First-principles data

Mg₈SnSi₂Ge [I4/mmm, No. 139] was studied in revTPSS (remark: doubtful: it includes the strain energy of another functional's geometry), where its ΔEf equals -0.20 eV atom⁻¹. Within r²SCAN, TiNb₃C₂N₂ [P3m1, No. 156] is found to have a ΔEf of -0.86 eV atom⁻¹. Within GGA-PBEsol, a sheet of Nb₄Se₅S₃ is found to have a near-Fermi-level density of states (DOS, window half-width ≈ 0.4 eV) of 0.652 states/eV per atom. Within r2SCAN+rVV10, the (100) surface of tetragonal Fe2As [P4/nmm] (7.3 Å film) is found to have a near-Fermi-level density of states (DOS, window half-width ≈ 0.2 eV) of 0.716 states/eV per atom, a degree of spin polarisation around EF of -27.44 % and a largest on-site spin moment of 2.958 Bohr magnetons. The (11-20) surface of Cd2STe [R3m] (8.9 Å film) was studied in GGA-PBE, where its CBM depth below vacuum equals 4.17 eV. MgTiNi₂Bi₂ [R3m, No. 160] was studied in GGA-PBE, where its ΔEf equals -0.17 eV atom⁻¹. Substitutional sodium on the magnesium site (NaMg) in magnesium thioindate [I4₁/amd, No. 141] (1 in 4) was studied in GGA-PBEsol (remark: doubtful: the moment doesn't fit the electron count, so bands are partly filled on this k-mesh), where its calculated widest DOS gap near the Fermi level EF equals 1.793 eV and its calculated energy of the lowest unoccupied state relative to the highest occupied state equals 0.000 eV. V₆O₇F₅ [Amm2, No. 38] was studied in GGA-PBEsol, where its near-Fermi-level density of states (DOS, window half-width ≈ 0.4 eV) equals 0.516 states/eV per atom, its degree of spin polarisation around EF equals 95.06 % and its largest on-site spin moment equals 1.563 Bohr magnetons. A neutral germanium-on-tin antisite defect (GeSn) (site 3 of 3) in Sn₃Ge₄Si₅ [P3m1, No. 156] (36-atom cell, from the pure elements) was studied in PET-OMat-S (machine-learned potential), where its defect formation enthalpy ΔHf equals -0.32 eV. A neutral vacant sulfur site (VS) (site 1 of 4) in WMo₃S₄Te₄ [Pm, No. 6] (24-atom cell, from the pure elements) was studied in r2SCAN+rVV10 (remark: doubtful: it includes the strain energy of another functional's geometry), where its defect formation enthalpy ΔHf equals 3.84 eV. The (111) surface of L12 AlFe3 [Pm-3m] (10.4 Å film) was studied in LDA (remark: doubtful: it includes the strain energy of another functional's geometry), where its surface energy per unit area equals 2.51 J/m^2. The (10-10) surface of hcp Ru [P63/mmc] (9.4 Å film) was studied in GGA-PBE, where its surface energy per unit area equals 2.99 J/m^2.